DFT results

Task: estimate the r2SCAN+rVV10 result for a freestanding TiO₂ thin film with (110) surfaces and 4 cation layers derived from the orthorhombic α-PbO₂-type structure (Pbcn) (2 adsorbed HF per face per 35 Å² surface unit cell, indices based on a 4.5 × 5.5 × 4.9 Å unit cell) (remark: not checked against measurements; these methods wrongly put other TiO2 phases below rutile).
Answer: energy with respect to bulk rutile (P42/mnm) and gas-phase HF at 0 K -137.1 meV per cation and bulk energy of the corresponding polymorph with respect to rutile (P42/mnm) -26.6 meV per cation